Computed values

* cubic Zr2LaNaO6 [Fm-3m, #225]: r²SCAN (remark: doubtful: it includes the strain energy of another functional's geometry) E_form -3.38 eV per atom
* tetragonal Bi6SrBa [P4/mmm, #123]: PET-OMAD-S (machine-learned potential) E_form -0.52 eV per atom
* rhombohedral FeNi3Si4 [R3, #146]: GGA-PBEsol density of states N(E) averaged over approximately EF ± 0.2 eV 0.381 states/eV per atom
* α-Ta5Si3 [I4/mcm, #140], +1% biaxial strain in (110), no Poisson relaxation: GGA-PBE density of states N(E) averaged over approximately EF ± 0.4 eV 0.373 states/eV per atom